Simulation summary

crystal  system  method  remark  E_reversed − E_initial (dopants fixed in place) [meV per formula unit]  ferroelectric polarization P_s along c, half of the total reversal 2P_s [μC/cm2]
cation-codoped polar orthorhombic ZrO2 containing Sc (6.25% of cation sites) and Mo (3.12% of cation sites)  stress-free, one quasi-random Zr29Sc2MoO64 cell, uniform polarization reversal with the polar and spacer layers swapping roles  DFT (LDA)  not checked against measurements  1.2  56.3